ScGaAl2SiO8 [Cm] | SevenNet-0 (machine-learned potential) | max. Γ phonon freq. (computed cell) 851.4 cm^-1
MgHgS2 [R3m] | r²SCAN | max. Γ phonon freq. (computed cell) 333.4 cm^-1
TaMo3S8, sheet | MACE-MPA-0 (machine-learned potential) | max. Γ phonon freq. (computed cell) 411.0 cm^-1
ZnSnAsP [Cc] | rev-vdW-DF2 | max. Γ phonon freq. (computed cell) 323.4 cm^-1 | ZnSnAs2–ZnSnP2 mixing energy (I-42d endmembers as reference) 2.020 meV per atom
geikielite (MgTiO3) [R-3] | rigid-ion Morse (force field) | max. Γ phonon freq. (computed cell) 796.6 cm^-1
Sn5Si3 [P-43m] | GFN1-xTB (tight binding) | max. Γ phonon freq. (computed cell) 354.7 cm^-1 | alloy formation energy referenced to the Fd-3m phases of silicon and tin 147.4 meV per atom
β-gallium mononitride | GGA-PBEsol | max. Γ phonon freq. (computed cell) 668.2 cm^-1
Ca2TiMnO6 [P4/mmm] | GGA-PBEsol | max. Γ phonon freq. (computed cell) 843.0 cm^-1 | largest atomic spin magnetic moment 2.557 μB
NaLiGa2Te4 [I-4] | r²SCAN | max. Γ phonon freq. (computed cell) 254.0 cm^-1
AlB3N4, sheet | GGA-PBEsol | max. Γ phonon freq. (computed cell) 1273 cm^-1
NaLi3F4 [Pm-3m] | r2SCAN+rVV10 | max. Γ phonon freq. (computed cell) 501.4 cm^-1 | LiF–NaF mixing energy (Fm-3m endmembers as reference) 75.09 meV per atom
NaLiCu2TiSe4 [P-42m] | GGA-PBE | max. Γ phonon freq. (computed cell) 366.6 cm^-1
PbSi3Ge4 [P-43m] | PET-MAD-S 1.6 (machine-learned potential) | max. Γ phonon freq. (computed cell) 380.4 cm^-1 | SiGe–PbGe mixing energy (F-43m endmembers as reference) 62.49 meV per atom
Zn6Se3TeS2 [P2] | r²SCAN | max. Γ phonon freq. (computed cell) 286.2 cm^-1 | Zn2SeTe–Zn2SeS mixing energy (P2 endmembers as reference) 15.27 meV per atom
SiGe3 [P-4m2] | PET-OMAD-S (machine-learned potential) | max. Γ phonon freq. (computed cell) 384.6 cm^-1 | alloy formation energy referenced to the Fd-3m phases of germanium and silicon 9.074 meV per atom
MoWO6 [P4mm] | PBEsol+U | max. Γ phonon freq. (computed cell) 1003 cm^-1
ilmenite cadmium metatitanate [R-3] | GGA-PBEsol | max. Γ phonon freq. (computed cell) 675.9 cm^-1
ZrSn2GeSi2N8 [Pm] | MACE-MPA-0 (machine-learned potential) | max. Γ phonon freq. (computed cell) 801.5 cm^-1
SnPbTe2 [P4/mmm] | r2SCAN+rVV10 | max. Γ phonon freq. (computed cell) 87.17 cm^-1
ZnCdHg2S4 [P-42m] | r²SCAN | max. Γ phonon freq. (computed cell) 297.1 cm^-1 | CdHg3S4–Zn3CdS4 mixing energy (P-43m endmembers as reference) 4.994 meV per atom
BaPbHfZrO6 [Pmmm] | GGA-PBEsol | max. Γ phonon freq. (computed cell) 794.9 cm^-1
zinc-blende SiGe [F-43m] | PET-OMat-S (machine-learned potential) | max. Γ phonon freq. (computed cell) 398.9 cm^-1
Si3Ge3N8 [Pm] | GGA-PBE | max. Γ phonon freq. (computed cell) 976.7 cm^-1 | Si3N4–Ge3N4 mixing energy (P63/m endmembers as reference) 15.06 meV per atom
Sn3PbSe4 [Pm-3m] | AM05 | max. Γ phonon freq. (computed cell) 105.0 cm^-1 | PbSe–SnSe mixing energy (Fm-3m endmembers as reference) 6.109 meV per atom